First-principles data

| compound | space group | theory | remark | formation energy from exact exchange plus RPA correlation (EXX+RPA) [eV per atom] |
|---|---|---|---|---|
| L21 MgNi2Sn | - | the RPA on formation and cohesion (on PBEsol's orbitals) | from white Sn | -0.31 |
| CeNH | P4/nmm | the RPA on formation and cohesion (on PBE's orbitals) | - | -1.03 |